Computed values

Calculations on Fe2Co3Pt in Cmmm, orthorhombic (-0.8% biaxial strain in the (100) plane) with EAM (force field) yield an energy relative to the unstrained cell of 1.852 meV/atom and a mean in-plane stress, positive in tension of -3.308 GPa.